| formula | space group | system | method | result |
|---|---|---|---|---|
| bixbyite In2O3 | Ia-3 | F on O's site next to Mg on In's site, charge +1, spin 1/2, on the In site with 6 O at a mean 2.18 Å, about C1 symmetry, nucleus: In with 6 O at 2.14 to 2.19 Å, 2.19 Å from the atom with the most spin | HSE06 | quadrupole coupling eQVzz/h of ¹¹⁵In -94.5 MHz; field-gradient asymmetry η 0.09; net spin on the atom (in its Voronoi cell) -0.009 electrons; net s spin on the atom (in its PAW sphere) -0.005 electrons; net p spin on the atom (in its PAW sphere) -0.007 electrons; net d spin on the atom (in its PAW sphere) -0.001 electrons |
| InGaZnO4 | P2/m | Mn(Ga) defect, Ga and Zn ordered in rows, charge +2, spin 1, about Cs symmetry, nucleus: In with 6 O at 2.15 to 2.34 Å, 3.61 Å from the atom with the most spin | PBEsol on HSE06 geometries | quadrupole coupling eQVzz/h of ¹¹⁵In 223 MHz; net spin on the atom (in its Voronoi cell) 0.004 electrons |